Computed values

A vanadium-for-Mo substitution (6-fold site) in D8m pentamolybdenum trisilicide (5% V) was studied in LDA, where its density of states N(E) averaged over approximately EF ± 0.4 eV equals 0.662 states/eV per atom.
Within r2SCAN, a Li-for-Ag substitution in Ag1 Au2 Pd5 (space group Pbam) (1 in 4) is found to have an energy of substitution of -1.0 eV.
An Y-for-Sr substitution (9-fold site) in Nb3 O10 Sr4 (space group I4/mmm) (1 in 8) was studied in r2SCAN, where its density of states N(E) averaged over approximately EF ± 0.4 eV equals 0.282 states/eV per atom.
Ca1 Ni1 O8 Sc4 (space group R3m) was studied in HSE06, where its calculated maximum bandgap in the neighbourhood of the Fermi energy equals 4.886 eV, its calculated energy gap between occupied and unoccupied states equals 4.886 eV and its max. atomic spin moment ms equals 1.734 Bohr magnetons.
Within PBEsol, KCaBrI2 (space group P21/m) (remark: without LO-TO splitting) is found to have an ω_max(Γ) of 223 1/cm.
Within vdW-DF-C09, the (100) surface of V3Ru5 (space group Pbam) (13.0 Å film) is found to have a calculated energy band gap of 0.0 eV.
A Ba-for-K substitution in cubic potassium trifluorozincate (1 in 8) was studied in r²SCAN+D4 (remark: doubtful), where its net spin magnetic moment per cell equals 0.407 Bohr magnetons and its max. atomic spin moment ms equals 0.021 Bohr magnetons.
Within r2SCAN, Bi1 Hf1 Sb1 Zr1 (11-20) (space group P-3m1) (10.3 Å film) is found to have a mean NN distance of 2.836 Å, a separation of the film's two opposite outermost atomic planes of 8.833 Å and a shortest interatomic distance d_min of 2.764 Å.